Calculated properties

formula; symmetry; case; method; result
Hf2ZrMoN2; Amm2; on the lattice of Hf2TiMoN2; r2SCAN; density of states within about 0.2 eV of the Fermi level 0.435 states/eV per atom
monoclinic ordered GaP₀.₂₅As₀.₂₅Sb₀.₅; Cm, no. 8; [001]–[010] shear strain: +2.25%; PET-OMat-S (machine-learned potential); "energy relative to the unstrained cell 1.343 meV/atom; shear stress 0.750 GPa"
orthorhombic FrKMnF₅ (francium potassium manganese fluoride); Pmmm, no. 47; [001]–[100] shear strain: +5.4%; PBEsol; magnetic moment 0.00 μB per atom
monoclinic Fe₃Co intermetallic; P2/m, no. 10; -; rev-vdW-DF2; formation energy 0.00 eV per atom